## NaYP2O7 (P21, no. 4)
DFT (r2SCAN) results
spontaneous polarization P_s: 0.9 μC/cm2
ferroelectric switching barrier (upper bound): 10.1 meV atom⁻¹
upper limit on the depth of the polar energy well: 10.1 meV atom⁻¹
energy difference ΔE (non-polar reference minus polar structure): 10.1 meV atom⁻¹

## LaGeS3 (P21/c, no. 14)
DFT (r2SCAN) results
1D u_rms(La) at 298 K: 0.103 Å
1D u_rms(Ge) at 298 K: 0.097 Å
1D u_rms(S) at 298 K: 0.110 Å

## calcium nickel palladium oxide (CaNiPd3O8) (R-3m, no. 166), at 600 K
r2SCAN+U results
lattice thermal conductivity along the a axis within a single 100 nm grain: 8.4 W/(m K)
b-axis lattice thermal conductivity of a single 100 nm grain: 8.4 W/(m K)
lattice contribution to the thermal conductivity along c within one grain of size 100 nm: 1.6 W/(m K)

## strontium cerium oxide (Sr2CeO4) (Pbam, no. 55), conduction-band electrons
HSE06+SOC results
remark: The electrons are so heavy that they may hop rather than move in bands, which the calculation assumes
S (900 K, doping 1e+18 cm⁻³): -847 μV/K
S (900 K, doping 1e+19 cm⁻³): -649 μV/K
S (900 K, doping 1e+20 cm⁻³): -450 μV/K
S (900 K, doping 1e+21 cm⁻³): -251 μV/K